Computed values

AlBNP (space group No. 26), +1.5% biaxial strain in the (100) plane / PET-OMat-S+D3(BJ) (machine-learned potential) / isotropic average of the lattice thermal conductivity tensor at 300 K 65.37 W/(m K) / isotopically pure lattice thermal conductivity κ_pure at 300 K, averaged over x, y and z 66.19 W/(m K)
KLiZnS2 (space group I-4m2) / r2SCAN meta-GGA / isotropic average of the lattice thermal conductivity tensor at 300 K 2.852 W/(m K) / 300 K lattice thermal conductivity (LTC) transverse to the c axis 3.641 W/(m K) / lattice thermal conductivity in the c direction at 300 K 1.273 W/(m K) / isotopically pure lattice thermal conductivity κ_pure at 300 K, averaged over x, y and z 2.901 W/(m K)